a-InGaZnO4, Zn atom (neighbours O at 1.87, 1.91, 1.98 and 2.04 Å; nearest metal Zn at 2.83 Å), defect-free, quenched sample 7 by LAK ΔSCF on r²SCAN geometries (remark: not checked against measurements; a learned potential made the glass) => Zn 2p chemical shift in binding energy, referenced to the average of all Zn sites in the defect-free film -0.28 eV